ilmenite-type lithium niobate by QSGW → calculated minimum direct band gap 7.003 eV [experiment: LiNbO3 (R3c): smallest direct gap = 4.3 eV (single crystal, 298 K, direct transition)]
C17H15NO4 [#1], at 3 GPa by BEEF-vdW (remark: doubtful: the cell isn't fully relaxed) → calculated minimum direct band gap 2.266 eV